Calculations on a regular Si–Si linkage near the (001) Si/SiO2 interface (model #3) (d = 1.6 Å into Si from interface 1, site coordinated by 1 O and 3 Si atoms) with DFT-HSE06 (remark: one site in one model; one charge is only metastable; this method missed its lab check) yield a transition level above valence band of amorphous SiO2 (+2/0) of 2.87 eV, a transition level below conduction band of amorphous SiO2 (+2/0) of 4.61 eV, a transition level above valence band of Si (+1/0) of -1.00 eV, a transition level below conduction band of Si (+1/0) of 2.13 eV, a transition level above valence band of amorphous SiO2 (+1/0) of 2.42 eV and a transition level below conduction band of amorphous SiO2 (+1/0) of 5.05 eV.